Computed values

r2SCAN+rVV10 run on KTl3U2S6 (space group C2/m) finished: sizes of spin moments (with spin-orbit coupling, U) = 1.71 μB
r²SCAN run on Ac2MgNbO6 (space group P21/c) finished: sizes of spin moments (with spin-orbit coupling, Nb) = 0.43 μB, net spin moment (with spin-orbit coupling) = 1.00 μB per formula unit
r2SCAN+U+rVV10 run on Cl₉InTl₃V₂ (space group C2/m, no. 12) finished: sizes of spin moments (with spin-orbit coupling, V) = 2.10 μB
r2SCAN+rVV10 run on Rb3ZrSb2Te6 (space group C2/m) finished: sizes of spin moments (with spin-orbit coupling, Zr) = 0.49 μB, net spin moment (with spin-orbit coupling) = 0.97 μB per formula unit
r²SCAN run on Co2IrPd (space group P4/mmm) finished: sizes of spin moments (with spin-orbit coupling, Co) = 2.21 μB, sizes of spin moments (with spin-orbit coupling, Ir) = 0.79 μB, sizes of spin moments (with spin-orbit coupling, Pd) = 0.37 μB, net spin moment (with spin-orbit coupling) = 5.39 μB per formula unit
r²SCAN run on Au₂MgMn (space group Fm-3m, no. 225) finished: sizes of spin moments (with spin-orbit coupling, Mn) = 4.22 μB, net spin moment (with spin-orbit coupling) = 4.31 μB per formula unit
r²SCAN run on Yb6TeO12 (space group R-3) finished: sizes of spin moments (with spin-orbit coupling, Yb) = 0.84 μB
r²SCAN run on Cm₄Rh₃Cu (space group Pmm2, no. 25) finished: sizes of spin moments (with spin-orbit coupling, Cm) = 6.60 μB